Relaxed structures from a DFT study of Nb on Si's site at the Lomer edge dislocation in Si (Fd-3m)

They can include metastable forms and reference structures, such as a clean host or a free molecule. Learned potentials proposed many of the starting structures, and made any amorphous part.

The defect in the dipole's cell (NbSi559, charge +1), relaxed in r2SCAN:
560
Lattice="19.118 -19.3038 -1.9265 19.1181 19.3038 1.9234 0 0 15.3992" pbc="T T T"
Si 19.195 -17.247 -0.002
Si 21.212 -15.865 -0.002
Si 17.385 -15.84 -0.002
Si 15.887 -11.677 -0.003
Si 19.623 -11.737 -0.003
Si 23.466 -11.732 -0.003
Si 12.111 -11.566 -0.009
Si 25.447 -10.37 -0.003
Si 14.037 -10.298 -0.005
Si 17.779 -10.315 -0.003
Si 21.548 -10.344 -0.003
Si 8.273 -6.473 -0.002
Si 12.11 -6.48 -0.004
Si 15.827 -6.307 -0.002
Si 19.538 -6.181 -0.003
Si 23.403 -6.163 -0.003
Si 27.36 -6.04 -0.002
Si 31.286 -6.043 -0.001
Si 10.194 -5.238 -0.002
Si 6.493 -5.021 -0.001
Si 13.894 -5.028 -0.002
Si 17.581 -4.811 -0.002
Si 21.409 -4.792 -0.004
Si 25.299 -4.742 0
Si 33.34 -4.738 -0.001
Si 29.326 -4.585 0.003
Si 9.007 -1.241 -0.001
Si 11.391 -1.243 -0.001
Si 5.411 -0.763 0
Si 14.988 -0.763 -0.002
Si 1.538 -0.706 0
Si 18.872 -0.693 -0.012
Si 35.9 -0.664 -0.003
Si 22.759 -0.6 -0.036
Si 26.773 -0.62 0.038
Si 31.956 -0.544 -0.002
Si 24.736 0.746 0.117
Si 18.849 -18.59 1.923
Si 17.576 -14.483 1.923
Si 21.392 -14.494 1.923
Si 19.528 -13.104 1.923
Si 23.393 -13.134 1.923
Si 15.825 -12.987 1.924
Si 10.175 -9.04 1.908
Si 14.043 -9.013 1.92
Si 17.783 -8.977 1.922
Si 21.55 -8.952 1.921
Si 25.449 -8.935 1.922
Si 29.315 -8.93 1.923
Si 12.109 -7.766 1.915
Si 8.263 -7.748 1.922
Si 15.888 -7.623 1.922
Si 19.63 -7.554 1.92
Si 23.47 -7.567 1.922
Si 27.378 -7.487 1.923
Si 10.198 -3.993 1.923
Si 6.587 -3.721 1.924
Si 13.806 -3.727 1.924
Si 17.401 -3.448 1.918
Si 21.246 -3.395 1.902
Si 25.191 -3.341 1.923
Si 33.469 -3.34 1.923
Si 29.348 -3.138 1.937
Si 8.51 -2.477 1.923
Si 11.887 -2.478 1.924
Si 4.989 -2.097 1.925
Si 15.405 -2.1 1.923
Si 19.215 -2.036 1.917
Si 23.104 -1.974 1.917
Si 35.572 -2.017 1.922
Si 31.577 -1.894 1.926
Si 7.938 1.896 1.924
Si 12.45 1.895 1.924
Si 3.936 2.023 1.925
Si 16.452 2.024 1.925
Si 20.311 2.07 1.934
Si 34.516 2.102 1.921
Si 27.616 2.468 1.922
Si 30.996 2.481 1.923
Si 10.192 3.11 1.924
Si 6.042 3.344 1.924
Si 14.343 3.344 1.924
Si 18.287 3.445 1.926
Si 22.115 3.475 1.926
Si 25.699 3.723 1.916
Si 32.92 3.726 1.921
Si 29.302 3.989 1.919
Si 8.256 7.483 1.924
Si 12.13 7.483 1.925
Si 16.035 7.575 1.926
Si 19.863 7.594 1.942
Si 23.615 7.627 1.923
Si 27.341 7.69 1.885
Si 10.193 8.925 1.924
Si 14.055 8.935 1.925
Si 17.941 8.976 1.932
Si 21.724 8.989 1.922
Si 25.457 9.009 1.92
Si 29.278 8.972 1.902
Si 23.683 12.997 1.922
Si 16.114 13.141 1.925
Si 19.978 13.113 1.924
Si 18.114 14.501 1.924
Si 21.93 14.491 1.923
Si 27.117 -1.941 1.963
Si 24.105 2.104 1.974
Si 19.197 -17.246 3.848
Si 21.214 -15.864 3.848
Si 17.389 -15.838 3.848
Si 15.894 -11.673 3.85
Si 19.626 -11.736 3.848
Si 23.467 -11.731 3.848
Si 12.122 -11.559 3.849
Si 25.448 -10.369 3.848
Si 14.046 -10.293 3.849
Si 21.55 -10.342 3.848
Si 8.276 -6.475 3.849
Si 12.103 -6.494 3.848
Si 15.827 -6.307 3.846
Si 19.541 -6.174 3.838
Si 23.4 -6.164 3.846
Si 27.357 -6.039 3.847
Si 10.195 -5.239 3.849
Si 6.495 -5.023 3.849
Si 13.889 -5.037 3.847
Si 17.581 -4.808 3.844
Si 21.413 -4.783 3.835
Si 25.293 -4.742 3.849
Si 33.339 -4.736 3.848
Si 9.005 -1.243 3.849
Si 11.387 -1.246 3.849
Si 5.411 -0.764 3.849
Si 14.977 -0.767 3.848
Si 1.541 -0.707 3.849
Si 18.852 -0.704 3.848
Si 35.905 -0.664 3.847
Si 31.965 -0.542 3.849
Si 7.546 0.545 3.849
Si 12.843 0.544 3.849
Si 3.604 0.67 3.85
Si 16.784 0.669 3.849
Si 34.098 0.77 3.847
Si 28.127 1.245 3.849
Si 30.507 1.246 3.848
Si 10.193 4.571 3.849
Si 6.167 4.742 3.849
Si 14.218 4.741 3.849
Si 25.603 5.022 3.847
Si 33.014 5.028 3.847
Si 29.306 5.235 3.845
Si 8.23 6.035 3.849
Si 12.155 6.034 3.849
Si 16.108 6.17 3.849
Si 19.971 6.206 3.85
Si 23.682 6.317 3.848
Si 27.385 6.468 3.843
Si 31.227 6.471 3.845
Si 21.726 10.325 3.847
Si 25.459 10.294 3.846
Si 19.881 11.746 3.849
Si 23.616 11.683 3.846
Si 22.12 15.846 3.848
Si 18.295 15.872 3.849
Si 20.311 17.254 3.848
Si 17.785 -10.309 3.85
Si 31.287 -6.046 3.852
Si 29.329 -4.591 3.857
Si 22.728 -0.655 3.858
Si 26.685 -0.553 3.854
Si 20.66 0.716 3.852
Si 24.542 0.759 3.875
Si 18.11 4.814 3.851
Si 21.927 4.829 3.852
Si 14.061 10.368 3.85
Si 17.951 10.361 3.855
Si 16.034 11.742 3.852
Si 12.135 11.815 3.851
Si 18.849 -18.59 5.773
Si 17.576 -14.483 5.773
Si 21.392 -14.494 5.773
Si 19.528 -13.104 5.773
Si 23.393 -13.134 5.772
Si 15.824 -12.988 5.774
Si 10.177 -9.039 5.79
Si 14.046 -9.01 5.777
Si 17.79 -8.966 5.774
Si 21.55 -8.949 5.773
Si 25.449 -8.934 5.772
Si 29.314 -8.93 5.772
Si 12.111 -7.764 5.782
Si 8.264 -7.748 5.776
Si 15.892 -7.617 5.775
Si 23.47 -7.566 5.772
Si 19.639 -7.537 5.773
Si 27.377 -7.486 5.772
Si 10.195 -3.994 5.774
Si 6.586 -3.721 5.774
Si 13.802 -3.73 5.771
Si 17.39 -3.456 5.772
Si 21.219 -3.431 5.772
Si 25.173 -3.345 5.772
Si 33.468 -3.34 5.773
Si 29.328 -3.119 5.772
Si 8.508 -2.477 5.773
Si 11.884 -2.479 5.774
Si 4.989 -2.097 5.774
Si 15.399 -2.103 5.772
Si 19.201 -2.05 5.773
Si 23.066 -2.03 5.773
Si 35.572 -2.017 5.772
Si 27.073 -1.905 5.772
Si 31.574 -1.894 5.772
Si 7.938 1.896 5.774
Si 12.449 1.894 5.774
Si 3.937 2.023 5.774
Si 16.45 2.023 5.773
Si 20.307 2.064 5.773
Si 24.105 2.111 5.773
Si 34.521 2.103 5.772
Si 27.623 2.476 5.772
Si 31.002 2.482 5.773
Si 10.192 3.11 5.774
Si 6.043 3.344 5.774
Si 14.342 3.343 5.774
Si 18.288 3.441 5.773
Si 22.115 3.468 5.773
Si 25.704 3.723 5.773
Si 32.924 3.727 5.772
Si 29.31 3.993 5.772
Si 8.257 7.482 5.774
Si 12.131 7.482 5.774
Si 16.038 7.572 5.773
Si 19.878 7.572 5.773
Si 23.614 7.629 5.773
Si 27.374 7.741 5.773
Si 10.194 8.924 5.774
Si 14.058 8.932 5.773
Si 17.952 8.963 5.774
Si 21.724 8.99 5.773
Si 25.458 9.013 5.773
Si 29.305 9.005 5.772
Si 23.685 12.995 5.772
Si 16.112 13.145 5.774
Si 19.98 13.113 5.773
Si 18.115 14.501 5.773
Si 21.932 14.49 5.773
Si 19.195 -17.247 7.698
Si 21.212 -15.865 7.698
Si 17.386 -15.84 7.698
Si 15.889 -11.674 7.699
Si 19.623 -11.736 7.698
Si 23.465 -11.731 7.697
Si 12.112 -11.565 7.706
Si 25.447 -10.369 7.697
Si 14.038 -10.297 7.702
Si 17.782 -10.31 7.697
Si 21.548 -10.342 7.697
Si 8.274 -6.473 7.701
Si 12.111 -6.479 7.701
Si 15.83 -6.304 7.701
Si 19.543 -6.173 7.708
Si 23.401 -6.164 7.699
Si 27.358 -6.039 7.697
Si 31.287 -6.046 7.692
Si 10.195 -5.238 7.7
Si 6.493 -5.021 7.7
Si 13.896 -5.027 7.7
Si 17.584 -4.806 7.702
Si 21.415 -4.781 7.71
Si 25.294 -4.742 7.696
Si 33.341 -4.739 7.696
Si 29.329 -4.591 7.688
Si 9.005 -1.243 7.698
Si 11.387 -1.245 7.699
Si 5.411 -0.764 7.699
Si 14.976 -0.767 7.697
Si 1.541 -0.707 7.699
Si 18.852 -0.704 7.698
Si 22.727 -0.655 7.688
Si 35.905 -0.664 7.696
Si 26.685 -0.553 7.69
Si 31.965 -0.542 7.695
Si 7.546 0.545 7.699
Si 12.843 0.545 7.698
Si 3.604 0.67 7.699
Si 16.784 0.668 7.697
Si 20.66 0.716 7.694
Si 24.542 0.758 7.669
Si 34.098 0.769 7.696
Si 28.128 1.245 7.695
Si 30.508 1.247 7.697
Si 10.193 4.571 7.699
Si 6.167 4.742 7.699
Si 14.218 4.741 7.699
Si 18.11 4.814 7.696
Si 21.927 4.829 7.694
Si 25.603 5.022 7.698
Si 33.014 5.027 7.698
Si 29.306 5.235 7.7
Si 8.23 6.035 7.699
Si 12.155 6.034 7.699
Si 16.107 6.17 7.698
Si 19.971 6.205 7.697
Si 23.682 6.317 7.698
Si 27.385 6.468 7.702
Si 31.227 6.471 7.699
Si 21.727 10.325 7.699
Si 25.459 10.294 7.7
Si 14.063 10.365 7.698
Si 17.952 10.361 7.693
Si 16.035 11.742 7.696
Si 19.881 11.746 7.698
Si 23.617 11.683 7.699
Si 12.138 11.809 7.699
Si 22.12 15.846 7.698
Si 18.294 15.871 7.698
Si 20.311 17.254 7.698
Si 18.845 -18.591 9.623
Si 17.568 -14.483 9.623
Si 21.388 -14.494 9.623
Si 19.523 -13.105 9.623
Si 23.391 -13.134 9.622
Si 15.816 -12.989 9.623
Si 10.181 -9.028 9.629
Si 14.045 -9.01 9.624
Si 17.783 -8.976 9.624
Si 21.551 -8.952 9.623
Si 25.45 -8.934 9.622
Si 29.315 -8.93 9.622
Si 12.114 -7.758 9.625
Si 8.259 -7.749 9.626
Si 15.891 -7.621 9.624
Si 19.631 -7.553 9.625
Si 23.471 -7.567 9.623
Si 27.378 -7.487 9.621
Si 10.198 -3.991 9.624
Si 6.586 -3.719 9.625
Si 13.809 -3.723 9.625
Si 17.402 -3.446 9.628
Si 21.247 -3.394 9.644
Si 25.191 -3.341 9.621
Si 33.47 -3.342 9.621
Si 29.349 -3.138 9.608
Si 8.509 -2.475 9.624
Si 11.887 -2.476 9.624
Si 4.989 -2.096 9.624
Si 15.407 -2.097 9.624
Si 19.215 -2.035 9.629
Si 23.105 -1.973 9.63
Si 35.572 -2.017 9.621
Si 27.118 -1.942 9.581
Si 31.577 -1.895 9.618
Si 7.938 1.896 9.624
Si 12.451 1.895 9.624
Si 3.936 2.023 9.624
Si 16.452 2.023 9.622
Si 20.311 2.07 9.612
Si 24.105 2.103 9.572
Si 34.516 2.102 9.622
Si 27.616 2.468 9.622
Si 30.996 2.481 9.622
Si 10.192 3.11 9.624
Si 6.042 3.344 9.623
Si 14.343 3.344 9.624
Si 18.287 3.445 9.621
Si 22.115 3.474 9.62
Si 25.699 3.723 9.629
Si 32.92 3.725 9.623
Si 29.302 3.988 9.626
Si 8.255 7.483 9.624
Si 12.13 7.482 9.623
Si 16.036 7.574 9.622
Si 19.863 7.594 9.604
Si 23.615 7.627 9.623
Si 10.192 8.925 9.623
Si 14.056 8.933 9.624
Si 17.941 8.976 9.616
Si 21.724 8.989 9.624
Si 25.457 9.009 9.625
Si 29.279 8.973 9.642
Si 23.683 12.997 9.623
Si 16.114 13.14 9.623
Si 19.978 13.113 9.623
Si 18.114 14.501 9.623
Si 21.93 14.491 9.623
Si 27.341 7.691 9.66
Si 24.739 0.745 11.427
Si 19.184 -17.245 11.548
Si 21.206 -15.865 11.547
Si 17.37 -15.84 11.547
Si 15.889 -11.676 11.548
Si 19.623 -11.737 11.548
Si 23.466 -11.732 11.547
Si 12.115 -11.561 11.548
Si 25.447 -10.369 11.547
Si 14.041 -10.296 11.548
Si 17.781 -10.314 11.548
Si 21.549 -10.344 11.547
Si 8.273 -6.472 11.549
Si 12.11 -6.479 11.549
Si 15.827 -6.307 11.548
Si 19.538 -6.181 11.549
Si 23.403 -6.163 11.547
Si 27.36 -6.04 11.546
Si 31.286 -6.043 11.546
Si 10.194 -5.238 11.549
Si 6.492 -5.02 11.549
Si 13.895 -5.027 11.549
Si 17.582 -4.81 11.548
Si 21.409 -4.792 11.55
Si 25.299 -4.742 11.544
Si 33.34 -4.738 11.546
Si 29.326 -4.585 11.542
Si 9.007 -1.24 11.548
Si 11.391 -1.242 11.549
Si 5.41 -0.763 11.549
Si 14.989 -0.762 11.549
Si 1.538 -0.706 11.55
Si 35.9 -0.664 11.547
Si 26.774 -0.621 11.506
Si 31.957 -0.545 11.546
Si 7.546 0.546 11.549
Si 12.85 0.547 11.549
Si 3.602 0.67 11.549
Si 16.798 0.678 11.549
Si 34.091 0.768 11.546
Si 30.503 1.248 11.548
Si 10.191 4.572 11.549
Si 6.165 4.742 11.549
Si 14.214 4.742 11.548
Si 18.103 4.824 11.54
Si 21.88 4.89 11.499
Si 33.002 5.027 11.548
Si 8.228 6.035 11.549
Si 12.151 6.035 11.548
Si 16.099 6.175 11.55
Si 19.936 6.244 11.527
Si 23.686 6.307 11.546
Si 21.723 10.326 11.548
Si 14.06 10.369 11.547
Si 17.953 10.357 11.547
Si 16.035 11.74 11.548
Si 19.879 11.747 11.548
Si 23.614 11.684 11.548
Si 12.134 11.816 11.547
Si 22.119 15.847 11.548
Si 18.294 15.871 11.548
Si 20.31 17.254 11.548
Si 18.873 -0.692 11.559
Si 22.76 -0.599 11.583
Si 20.677 0.754 11.552
Si 28.125 1.244 11.553
Si 25.524 4.884 11.636
Si 29.281 5.223 11.559
Si 27.312 6.38 11.586
Si 31.207 6.461 11.553
Si 25.454 10.292 11.551
Si 18.845 -18.59 13.473
Si 17.568 -14.484 13.472
Si 21.388 -14.494 13.472
Si 19.523 -13.106 13.472
Si 23.391 -13.135 13.472
Si 15.814 -12.991 13.472
Si 10.181 -9.029 13.469
Si 14.045 -9.01 13.472
Si 17.784 -8.976 13.473
Si 21.552 -8.951 13.472
Si 25.45 -8.934 13.472
Si 29.315 -8.929 13.472
Si 12.114 -7.758 13.471
Si 8.259 -7.749 13.472
Si 15.891 -7.621 13.473
Si 19.632 -7.552 13.472
Si 23.472 -7.567 13.472
Si 27.379 -7.486 13.472
Si 10.197 -3.992 13.473
Si 6.587 -3.719 13.474
Si 13.807 -3.724 13.473
Si 17.394 -3.454 13.472
Si 21.225 -3.418 13.472
Si 25.19 -3.348 13.472
Si 33.468 -3.343 13.472
Si 29.341 -3.133 13.472
Si 8.51 -2.474 13.473
Si 11.886 -2.477 13.474
Si 4.988 -2.096 13.474
Si 15.405 -2.099 13.473
Si 19.206 -2.046 13.473
Si 23.088 -2.013 13.473
Si 35.57 -2.018 13.472
Si 27.099 -1.928 13.472
Si 31.574 -1.896 13.472
Nb 23.505 1.499 13.47
Si 7.937 1.896 13.474
Si 12.458 1.896 13.474
Si 3.932 2.024 13.474
Si 16.475 2.03 13.474
Si 20.373 2.123 13.474
Si 34.493 2.105 13.471
Si 27.492 2.443 13.472
Si 30.95 2.496 13.472
Si 10.195 3.111 13.474
Si 6.04 3.344 13.473
Si 14.353 3.349 13.474
Si 25.332 3.347 13.473
Si 18.303 3.471 13.474
Si 22.125 3.665 13.472
Si 32.888 3.726 13.471
Si 29.206 3.959 13.472
Si 8.256 7.483 13.473
Si 12.13 7.483 13.474
Si 16.034 7.577 13.474
Si 19.868 7.584 13.473
Si 23.605 7.619 13.473
Si 27.355 7.71 13.472
Si 10.193 8.925 13.473
Si 14.054 8.937 13.473
Si 17.945 8.971 13.473
Si 21.723 8.99 13.473
Si 25.451 9.003 13.472
Si 29.288 8.986 13.472
Si 23.682 12.997 13.473
Si 16.113 13.141 13.473
Si 19.978 13.113 13.473
Si 18.114 14.501 13.473
Si 21.93 14.491 13.473
Si 25.524 4.884 15.309
Si 7.546 0.546 15.399
Si 12.85 0.546 15.398
Si 3.602 0.67 15.399
Si 16.798 0.676 15.397
Si 20.676 0.753 15.394
Si 34.09 0.768 15.397
Si 28.125 1.244 15.391
Si 30.503 1.249 15.395
Si 10.192 4.572 15.398
Si 6.166 4.742 15.398
Si 14.214 4.743 15.399
Si 18.103 4.824 15.407
Si 21.88 4.889 15.446
Si 33.001 5.025 15.394
Si 29.28 5.222 15.385
Si 8.229 6.035 15.398
Si 12.152 6.036 15.399
Si 16.099 6.175 15.397
Si 19.936 6.244 15.418
Si 23.686 6.307 15.4
Si 27.312 6.379 15.358
Si 31.206 6.46 15.389
Si 21.723 10.325 15.397
Si 25.454 10.292 15.394
Si 14.06 10.369 15.399
Si 17.953 10.358 15.4
Si 16.035 11.741 15.399
Si 19.879 11.747 15.398
Si 23.614 11.684 15.397
Si 12.134 11.817 15.399
Si 22.119 15.847 15.398
Si 18.293 15.871 15.398
Si 20.31 17.254 15.398
